When the reaction Ru(C5H5)Et(CO)* + H2 → Ru(C5H5)Et(CO)(H2) (which leaves the surface, with the co-reactant's H-H bond parted) on AlN(0001), with NH2 on three in four of the top Al atoms and NH3 on the rest, carrying the product of RuCpEt(CO)2 → Ru(C5H5)Et(CO)* + CO (1.00 nm² cell, gas at 10 Pa) is calculated with transition-state theory on r²SCAN+rVV10 (remark: not checked against measurements; the polar slab has an unscreened field; the precursor's own reaction is doubtful), the log10 of the net rate per site in s⁻¹ at 150 °C, ignoring competing reactions is -2.6, the log10 of the net rate per site in s⁻¹ at 250 °C, ignoring competing reactions is -1.1, the log10 of the net rate per site in s⁻¹ at 350 °C, ignoring competing reactions is -0.1 and the log10 of the net rate per site in s⁻¹ at 450 °C, ignoring competing reactions is 0.6.
We ran transition-state theory on r²SCAN+rVV10 on the reaction Ru(tmm)(CO)3 → Ru(tmm)(CO)2* + CO (Ru(tmm)(CO)3 = tricarbonyl(trimethylenemethane)ruthenium) at a full inhibitor layer of aniline (bound by aniline → C6H6N* + H*; 2.7 per nm²) on bare a-Al2O3 (10 Pa gas pressure, 1.11 nm² cell) (remark: not checked against measurements; an unconfirmed saddle; one patch of a glass that a learned potential made; with estimated vibrations) and found that its log10 of the net rate per site in s⁻¹ at 150 °C, ignoring competing reactions is -20.6, its log10 of the net rate per site in s⁻¹ at 250 °C, ignoring competing reactions is -16.6 and its log10 of the net rate per site in s⁻¹ at 350 °C, ignoring competing reactions is -13.8.